## HfZrSe2Te2 in P2/m, antimony substitutional on tellurium, dopant: Sb, 25%
r2SCAN meta-GGA results
average DOS within approximately ±0.4 eV of the Fermi level: 0.271 states/eV per atom

## PtNiSi2 in Pm
WC results
average DOS within approximately ±0.4 eV of the Fermi level: 0.296 states/eV per atom

## CuAl2SiN4 in P-6m2, neutral aluminum-on-silicon antisite defect, 32-atom simulation cell
RPBE results
average DOS within approximately ±0.4 eV of the Fermi level: 0.224 states/eV per atom

## La6TiVO12 in P-62m
r2SCAN meta-GGA results
average DOS within approximately ±0.4 eV of the Fermi level: 0.416 states/eV per atom
spin polarization near the Fermi level: 35.19 %
formation energy referenced to the P-62m phases of La3TiO6 and La3VO6: -0.561 meV per atom

## MoAlSi in P3212, tin substitutional on aluminum, site fraction 1/9
MS2 results
average DOS within approximately ±0.4 eV of the Fermi level: 0.450 states/eV per atom

## Ni2Al5 in P63/mmc, Fe substituting for Ni (9-fold site), 1 in 8
r2SCAN meta-GGA results
average DOS within approximately ±0.4 eV of the Fermi level: 0.324 states/eV per atom

## palladium(II) selenide (PdSe) in P-3m1, neutral palladium vacancy, 36-atom simulation cell
DFT (PBEsol) results
average DOS within approximately ±0.4 eV of the Fermi level: 0.548 states/eV per atom

## CrHf2CN2 in P3m1, lead substitutional on hafnium (next to 3 C and 3 N), dopant: Pb, 25%
DFT (PBEsol) results
average DOS within approximately ±0.4 eV of the Fermi level: 0.295 states/eV per atom
spin polarization near the Fermi level: 23.28 %
net magnetic moment of the simulation cell (spin only): 4.54 μB
largest single-site spin moment (m_max): 1.894 μB

## SnCuO2 in P4mm, magnesium substitutional on copper, site fraction 1/8
r2SCAN meta-GGA results
remark: doubtful
average DOS within approximately ±0.4 eV of the Fermi level: 0.318 states/eV per atom

## Zr6Co4GeSi5 in Cm, neutral oxygen in an interstitial position, 48-atom simulation cell
DFT (PBE) results
average DOS within approximately ±0.4 eV of the Fermi level: 0.703 states/eV per atom

## orthorhombic palladium diselenide, neutral selenium-on-palladium antisite defect, 24-atom simulation cell
rVV10 results
average DOS within approximately ±0.4 eV of the Fermi level: 0.564 states/eV per atom

## Sn3Si5C4Ge4 in P3m1, neutral carbon vacancy (site 1 of 4), 48-atom simulation cell
r2SCAN meta-GGA results
average DOS within approximately ±0.4 eV of the Fermi level: 0.213 states/eV per atom

## ZrMoTe4 in P-6m2, Br substituting for Te (next to 3 Mo), 25% Br
DFT-LDA results
remark: doubtful
average DOS within approximately ±0.4 eV of the Fermi level: 0.947 states/eV per atom

## 9R Li in R-3m, Au substituting for Li (site 1 of 2), 1 in 48
r2SCAN+D3(BJ) results
average DOS within approximately ±0.4 eV of the Fermi level: 0.419 states/eV per atom

## AgPdAl2 in Fm-3m, neutral aluminum vacancy, 32-atom simulation cell
r2SCAN meta-GGA results
average DOS within approximately ±0.4 eV of the Fermi level: 0.235 states/eV per atom

## Ba2TiRuO6 in P4/mmm, bismuth substitutional on titanium, site fraction 1/4
DFT-LDA results
average DOS within approximately ±0.4 eV of the Fermi level: 0.495 states/eV per atom
spin polarization near the Fermi level: 0.19 %
net magnetic moment of the simulation cell (spin only): 1.128 μB
largest single-site spin moment (m_max): 0.199 μB